## monolayer GaSe-type GaTe on a polar monolayer of α-In2Se3, 1×1 on 1×1 cells, the polar layer strained to fit, the polar layer's dipole towards GaSe-type GaTe, which lies on its fourfold side
rev-vdW-DF2 with spin-orbit coupling results
remark: not checked against measurements
conduction band edge of GaSe-type GaTe relative to the vacuum below the polar layer: -5.427 eV